Computed values

We ran PET-MAD-S 1.6 (machine-learned potential) on rhombohedral SrCu intermetallic in R$\bar{3}$m, rhombohedral and found that its formation energy per atom is -0.1 eV atom⁻¹. When hexagonal yttrium hafnium boride (YHfB$_{4}$) in P6/mmm, hexagonal (superlattice period 1 + 1) is calculated with DFT (r2SCAN), the formation energy per atom is -0.9 eV atom⁻¹. We ran LAK on CsKO2Cl in Cm (remark: doubtful: it includes the strain energy of another functional's geometry) and found that its formation energy per atom is -1.4 eV atom⁻¹. We ran DFT-PBEsol on trigonal Ti$_{2}$SiO$_{6}$ in P$\bar{3}$1m, trigonal and found that its formation energy per atom is -2.9 eV atom⁻¹. When CdZn3GeO6 in R3m is calculated with hybrid DFT (HSE06), the formation energy per atom is -1.3 eV atom⁻¹. When orthorhombic VWCN in Pmn2$_{1}$, orthorhombic is calculated with DFT (LDA) (remark: doubtful: it includes the strain energy of another functional's geometry), the formation energy per atom is -0.8 eV atom⁻¹. When cubic barium indium oxide (BaIn$_{2}$O$_{4}$) in Fd$\bar{3}$m, cubic is calculated with DFT (r2SCAN), the formation energy per atom is -2.1 eV atom⁻¹. When CuPd2In3 in P-3m1 is calculated with DFT (LDA), the formation energy per atom is -0.3 eV atom⁻¹. When hexagonal Zr$_{3}$ZnPtNiAl$_{3}$ in P$\bar{6}$, hexagonal is calculated with SCAN+rVV10 (remark: doubtful: it includes the strain energy of another functional's geometry), the formation energy per atom is -0.9 eV atom⁻¹. When tetragonal Mg$_{4}$Cu$_{3}$In intermetallic in P4/mmm, tetragonal is calculated with hybrid DFT (HSE06), the formation energy per atom is -0.1 eV atom⁻¹. We ran r2SCAN+rVV10 on Sn2Sb2STe4 in P-3m1 and found that its formation energy per atom is -0.2 eV atom⁻¹. We ran r2SCAN+SOC on MgTaAu2 in I4/mmm and found that its formation energy per atom is -0.2 eV atom⁻¹. We ran PET-MAD-S 1.6 (machine-learned potential) on Ti3Bi in P63/mmc and found that its formation energy per atom is -0.2 eV atom⁻¹. When monoclinic vanadium tungsten nitride (VW$_{2}$N$_{3}$) in Cm, monoclinic is calculated with PET-MAD-S 1.6 (machine-learned potential), the formation energy per atom is -0.6 eV atom⁻¹. We ran r2SCAN+SOC on monoclinic BeSiBiSb in Cc, monoclinic and found that its formation energy per atom is 0.2 eV atom⁻¹. When rhombohedral silver rhodium selenide (AgRhSe$_{2}$) in R$\bar{3}$m, rhombohedral is calculated with MS0, the formation energy per atom is -0.2 eV atom⁻¹. When tetragonal ZrZnAl$_{2}$ intermetallic in P4/mmm, tetragonal is calculated with PET-OMat-S (machine-learned potential), the formation energy per atom is -0.5 eV atom⁻¹. When rhombohedral Mg$_{4}$AuAg$_{2}$ intermetallic in R$\bar{3}$m, rhombohedral is calculated with SevenNet-0 (machine-learned potential), the formation energy per atom is -0.3 eV atom⁻¹. When hexagonal LaRu$_{2}$Zn$_{3}$ intermetallic in P6/mmm, hexagonal is calculated with hybrid DFT (HSE06) (remark: doubtful: it includes the strain energy of another functional's geometry), the formation energy per atom is -0.2 eV atom⁻¹. We ran DFT (LDA) on LaAlGe2 in P-3m1 and found that its formation energy per atom is -0.6 eV atom⁻¹. We ran hybrid DFT (HSE06) on tetragonal TaTiW$_{3}$ intermetallic in I4mm, tetragonal (remark: doubtful: it includes the strain energy of another functional's geometry) and found that its formation energy per atom is 0.0 eV atom⁻¹. We ran SCAN on rhombohedral indium aluminum sulfide (InAlS$_{3}$) in R3c, rhombohedral (remark: doubtful: it includes the strain energy of another functional's geometry) and found that its formation energy per atom is -1.0 eV atom⁻¹. When Ca3Sr3As4P2 in P-62m is calculated with DFT-PBEsol, the formation energy per atom is -1.1 eV atom⁻¹. When K2PdBr4 in I4/mmm is calculated with hybrid DFT (HSE06), the formation energy per atom is -1.4 eV atom⁻¹. In the lab, K2PdBr4 (P4/mmm) shows a formation enthalpy of -938.1 kJ/mol, or -1.389 eV/atom (298 K).